{"formula": "MgZnO2", "sg": "P-6m2", "case": "(11-20)-oriented surface, thickness t = 8.8 Å", "xc": "DFT (PBE)", "electron affinity [eV]": 3.63}
{"formula": "FeAl", "sg": "Pm-3m", "case": "(110) surface, 10.1 Å film", "xc": "DFT-LDA", "remark": "doubtful: it includes the strain energy of another functional's geometry", "surface energy [J/m²]": 2.56}
{"formula": "WIrO4", "sg": "Cmmm", "xc": "DFT (PBE)", "density of states within about 0.2 eV of the Fermi level [states/eV per atom]": 0.277}
{"formula": "B27 titanium monosilicide", "xc": "MACE-MPA-0 (machine-learned potential)", "volume [Å³ per atom]": 14.7}
{"formula": "Ba2LaTaO6", "sg": "R-3", "case": "neutral Li interstitial (Li_i), 30-atom supercell, elemental reference states", "xc": "r2SCAN+D3(BJ)", "formation energy [eV]": 1.86}
{"formula": "Ge3Si3N8", "sg": "Cc", "case": "In at the Ge position (In_Ge) (site 2 of 3), 1 out of 6", "xc": "DFT (PBE)", "lattice constant a [Å]": 8.192, "lattice constant b [Å]": 14.21, "lattice constant c [Å]": 5.843, "mean distance from the doped site to its 4 nearest neighbours [Å]": 2.063, "change in volume per atom [%]": 2.987}
{"formula": "KCdSb", "sg": "P4/nmm", "case": "(100)-oriented surface, thickness t = 19.2 Å", "xc": "DFT (PBEsol)", "electron affinity [eV]": 2.99}
{"formula": "In3GaAl2P6", "sg": "P1", "xc": "PET-OMAD-S (machine-learned potential)", "shear modulus (Hill average) [GPa]": 34.46, "Young's modulus (Hill average) [GPa]": 89.30, "highest zone-centre vibration of the computed cell [cm⁻¹]": 424.1, "energy of mixing from Ga2AlP3 and In2AlP3 in the Imm2 structure [meV/atom]": 5.455}
{"formula": "AuCuSn2", "case": "(10-10) film, about 7 Å thick", "xc": "DFT (r2SCAN)", "work function [eV]": 4.34}
{"formula": "phenacite-type germanium nitride", "case": "neutral Cu interstitial (Cu_i), 28-atom cell, N-rich growth conditions", "xc": "DFT-LDA", "remark": "doubtful: it includes the strain energy of another functional's geometry", "formation energy [eV]": 3.15}
{"formula": "monoclinic ZrO2", "sg": "P21/c", "observed": "formation enthalpy -1100.6 kJ/mol (monoclinic, 298 K)", "xc": "MACE-MPA-0 (machine-learned potential)", "formation energy [eV per atom]": -3.53}
{"formula": "sodium manganese dioxide (NaMnO2)", "sg": "P2/c", "case": "Zn at the Mn position (Zn_Mn), 1 out of 8", "xc": "DFT (r2SCAN)", "remark": "doubtful: it includes the strain energy of another functional's geometry", "substitution energy [eV]": 2.36}
{"formula": "InGaSe2", "sg": "R3m", "case": "Br at the Se position (Br_Se) (next to 3 Ga), biaxially strained by +2% in the ordered crystal's own (0001) plane, 1 out of 14", "xc": "PBE+D3(BJ)", "lattice constant a [Å]": 3.971, "lattice constant c [Å]": 24.12, "mean distance from the doped site to its 3 nearest neighbours [Å]": 2.729, "change in volume per atom [%]": 0.390}
{"formula": "hafnium ditelluride (HfTe2)", "sg": "P-3m1", "case": "two-dimensional crystal, 2 ML", "xc": "PW91", "density of states within about 0.2 eV of the Fermi level [states/eV per atom]": 0.281}
{"formula": "cubic gallium arsenide", "case": "(110)-oriented surface, thickness t = 12.1 Å", "xc": "DFT (PBEsol)", "mean distance to the nearest neighbour [Å]": 2.451, "distance between the film's outermost nuclei [Å]": 10.56, "shortest distance between two atoms [Å]": 2.435}
{"formula": "silicon (Si)", "sg": "P-1", "case": "substitutional P (P_Si) (site 2 of 4), 1 out of 32", "xc": "MACE-MPA-0 (machine-learned potential)", "substitution energy [eV]": 0.03}